Calculated properties

According to RPBE + transition-state theory with r2SCAN vibrations, orthorhombic Al6Re [Cmcm] (0.2 at.% Re-rich) (remark: the same calculation in r2SCAN missed its lab check on diffusion in compounds; a lower path may exist) has an activation energy for net-transport (non-tracer) diffusion of Re along the c axis at 300 °C of 2.82 eV, a log10 of the mass-transport (non-tracer) diffusion coefficient of Re along the c axis in cm²/s at 100 °C of -39.7, a log10 of the mass-transport (non-tracer) diffusion coefficient of Re along the c axis in cm²/s at 300 °C of -26.4 and a log10 of the mass-transport (non-tracer) diffusion coefficient of Re along the c axis in cm²/s at 400 °C of -22.8.